Calculated properties

| compound | space group | system | method | remark | result |
|---|---|---|---|---|---|
| tetragonal LaPdNiGe2 | P4/nmm, No. 129 | - | PBEsol | without LO-TO splitting | highest optical phonon frequency at Γ 252 cm⁻¹ |
| Mg6AuBi2 | P-62m | (10-10) surface, 6.6 Å film | r2SCAN | - | average distance from each atom to its closest neighbor 2.834 Å; slab thickness d between the centres of the outermost atoms 4.861 Å; minimum atomic pair distance r_min 2.743 Å |
| orthorhombic Na2NiO2 | Cmc2_1, No. 36 | Ni-site Cr, 1 out of 6 | PBEsol | - | total spin moment ms of the cell 4 Bohr magnetons; maximum local spin moment 2.878 Bohr magnetons |
| Pd2AuAgSn4 | P2/m | neutral Pd vacancy (next to 2 Ag and 6 Sn), 32-atom cell, from the pure elements | PBEsol | - | E_form 1.43 eV |